First-principles data

r2SCAN+rVV10 predicts that La2YAs3 (I4/mmm) has a calculated band gap of 0.0 eV.